## hexagonal Li3N (space group P6/mmm, No. 191), oxygen atom occupying a nitrogen lattice site (ON), 1/8 substitution
WC results
remark: doubtful: it includes the strain energy of another functional's geometry
energy of substitution: -3.0 eV

## triclinic FeGe3 (space group P-1, No. 2)
r2SCAN meta-GGA results
volume: 16 A^3/atom

## orthorhombic SnY3Ge3 (space group Cmcm, No. 63)
r2SCAN meta-GGA results
D_calc: 6.187 g/cc
avg. NN distance rNN: 2.812 angstrom
a-axis length: 4.182 angstrom
cell parameter along the b axis: 10.83 angstrom
lattice parameter c: 14.30 angstrom
average distance between Ge and its 8 nearest neighbours: 2.947 angstrom

## tetragonal PtTl2Cl4Br2 (space group I4/mmm, No. 139)
HSE06 hybrid DFT results
E_f: -0.8 eV per atom

## Ca3CuGa3Sn2 (space group P-62m)
r2SCAN meta-GGA results
a-axis length: 7.261 angstrom
lattice parameter c: 4.465 angstrom
D_calc: 5.135 g/cc
avg. NN distance rNN: 2.843 angstrom
average distance between Cu and its 9 nearest neighbours: 2.811 angstrom

## tetragonal ZnRuSrP(100) surface (space group P4/nmm, No. 129), film thickness 11.8 Å
DFT (PBEsol) results
workfunction: 3.6 eV

## monoclinic BaH2O7Br2 (space group C2/c, No. 15), sulfur atom occupying an oxygen lattice site (SO) (site 4 of 4), 1/14 substitution
r2SCAN meta-GGA results
remark: doubtful
cell parameter along the b axis: 7.952 angstrom

## Hf4ZrS9Se (space group P3m1), neutral S interstitial, 45-atom cell, from the pure elements
optB88-vdW results
remark: doubtful: it includes the strain energy of another functional's geometry
formation energy E_f: 1.2 eV

## orthorhombic ZnTi2Ge3(010) surface (space group Amm2, No. 38), film thickness 5.5 Å
SG4 results
remark: doubtful: it includes the strain energy of another functional's geometry
surface energy: 2.1 J/m²

## orthorhombic CoIr3 (space group Pmmm, No. 47), neutral cobalt-on-iridium antisite (CoIr) (next to 2 Co and 10 Ir), 32 atoms/cell
r2SCAN meta-GGA results
average outward relaxation of the first-neighbor shell around the defect: -0.018 angstrom
greatest distance moved by any host atom: 0.023 angstrom

## tetragonal Sn4PtIr (space group P4/mmm, No. 123)
DFT (PBEsol) results
B0: 119 GPa

## orthorhombic Pb2SeTe(100) surface (space group Pmmn, No. 59), film thickness 17.7 Å
r2SCAN meta-GGA results
remark: doubtful
surface energy: 0.3 J/m²

## EuCd2Sb2 (space group P-3m1)
r2SCAN meta-GGA results
volume: 30 A^3/atom

## WPt5Zn4 (space group P4/mmm), (101) surface, 5.5 Å film
HSE03 results
electronic DOS in a window of about ±0.2 eV centered on the Fermi energy: 0.352 states/eV per atom

## trigonal ScBaP2O8 (space group P-3m1, No. 164), neutral hydrogen interstitial defect (H_i), 36-atom simulation cell, with respect to the elemental phases
r2SCAN meta-GGA results
formation energy E_f: -2.7 eV

## orthorhombic Al4Co2Ru3Ta(010) surface (space group Amm2, No. 38), film thickness 8.4 Å
HSE06 hybrid DFT results
calculated band gap Eg: 0.0 eV

## Sc6PtP2Se3 (space group P-1), neutral Se vacancy (site 2 of 2), 36-atom cell
r2SCAN meta-GGA results
average outward relaxation of the first-neighbor shell around the defect: 0.009 angstrom
greatest distance moved by any host atom: 0.115 angstrom

## tetragonal Cu3SbTe4(100) surface (space group I-42m, No. 121), film thickness 6.0 Å
DFT (PBEsol) results
workfunction: 4.9 eV

## orthorhombic BiMg2AsO6 (space group Cmcm, No. 63), phosphorus atom occupying an oxygen lattice site (PO) (3-fold site), 8.33% P doping
DFT (PBEsol) results
remark: doubtful: the k-mesh, or the interpolation on it, may be too coarse
total spin magnetic moment of the cell: 0.500 Bohr magnetons
largest atomic spin magnetic moment: 0.189 Bohr magnetons

## ZrIn3 (space group I4/mmm)
HSE06 hybrid DFT results
electronic DOS in a window of about ±0.2 eV centered on the Fermi energy: 0.284 states/eV per atom
average Fermi velocity: 7.930 10⁵ m/s

## tetragonal PdPt14Mn (space group P4/mmm, No. 123)
BEEF-vdW results
electronic DOS in a window of about ±0.4 eV centered on the Fermi energy: 1.363 states/eV per atom
spin polarisation near the Fermi level: 6.16 %
largest atomic spin magnetic moment: 3.828 Bohr magnetons

## tetragonal AlZn2AgS4 (space group I-42m, No. 121)
r2SCAN meta-GGA results
single-crystal elastic constant C33: 97.93 GPa
single-crystal elastic constant C44: 39.19 GPa
ν (Hill average): 0.333
speed of sound (longitudinal, polycrystalline): 5.326 km s⁻¹
speed of sound (shear waves, polycrystal): 2.665 km s⁻¹
elastic Debye temperature θD: 326.0 K

## tetragonal Ni5ZrSc4 (space group P4/mmm, No. 123)
optPBE-vdW results
remark: doubtful: it includes the strain energy of another functional's geometry
E_f: -0.5 eV per atom

## rhombohedral Ni9Ti2Y (space group R-3m, No. 166)
DFT (PBEsol) results
single-crystal elastic constant C33: 335.7 GPa
single-crystal elastic constant C44: 65.95 GPa
highest Γ-point phonon frequency of the simulation cell: 401.3 cm⁻¹
ν (Hill average): 0.318
speed of sound (longitudinal, polycrystalline): 6.088 km s⁻¹
speed of sound (shear waves, polycrystal): 3.143 km s⁻¹

## Hf4S2Se5Te (space group P3m1)
HSE06+D3(BJ) results
electronic DOS in a window of about ±0.4 eV centered on the Fermi energy: 0.102 states/eV per atom

## Na5MoNO4 (space group Cmcm)
HSE06 hybrid DFT results
a-axis length: 9.803 angstrom
cell parameter along the b axis: 5.773 angstrom
lattice parameter c: 10.67 angstrom

## orthorhombic Ni3Cs2Te4(110) surface (space group Fmmm, No. 69), film thickness 5.7 Å
WC results
workfunction: 2.2 eV

## trigonal Ga2CrS4 (space group P-3m1, No. 164), ultrathin sheet, 1-layer
DFT-LDA results
energy of cleavage: 0.2 J/m²

## Sn3Ge7Si2 (space group C2), neutral Ge vacancy (site 4 of 6), 36-atom cell, from the pure elements
HSE06 hybrid DFT results
remark: doubtful: it includes the strain energy of another functional's geometry
formation energy E_f: 1.4 eV

## trigonal OsZrAs (space group P31m, No. 157), phosphorus atom occupying an arsenic lattice site (PAs) (next to 6 Os and 3 Zr), 1/9 substitution
DFT (PBEsol) results
electronic DOS in a window of about ±0.4 eV centered on the Fermi energy: 0.489 states/eV per atom

## monoclinic Ga2HgSe2(010) surface (space group C2/m, No. 12), film thickness 5.6 Å
TM results
ionization potential (IP): 5.1 eV

## AlYSi, slab cut parallel to the (110) plane, approximately 7 Å thick, indexed in the ordered unit cell, with Cd on the outermost Al sites
SOGGA results
workfunction: 3.9 eV